Computed values

[LAK ΔSCF on r2SCAN geometries] amorphous InGaZnO4 of low density (5.24 g/cm³), Ga atom (neighbours O at 1.86, 1.89 and 1.91 Å; H at 1.63 Å; nearest metal Zn at 2.69 Å; 1.63 Å from the defect) at an O vacancy holding one H (charge -1; as H on metal; the missing O was bonded to 1 In, 1 Ga and 1 Zn; nearest metals In at 1.5 Å, Ga at 1.7 Å, Zn at 1.9 Å, Zn at 3.4 Å and Zn at 3.4 Å) (remark: not checked against measurements; a learned potential made the glass; metals trap two of the electrons, and in HSE06 such forms are almost never as stable as charge +1; without the cell's charged background, about 0.2 eV higher per unit of positive charge): Ga 2p chemical shift in binding energy, referenced to the average of all Ga sites in the defect-free film = -0.07 eV